Calculated properties

S2SeTeZn4 (space group Pmm2), chlorine-on-sulfur substitution (Cl_{S}) (site 1 of 2), under -3% of biaxial strain in the (010) plane ({100} on the underlying tetragonal axes), 12.5% Cl
functional: PBE+D3
computed max. energy gap near E_F: 0.796 eV
computed energy gap between occupied and unoccupied states: 0.000 eV